Calculated properties

crystal	system	theory	total spin population on the B atoms [electrons]	total spin population on the Mg atoms [electrons]	total spin population on the N atoms [electrons]
h-boron nitride	point defect Mg_B, q = 0, S = 1/2, approximately C1 symmetry, experimental lattice	HSE06	0.02	0.00	0.97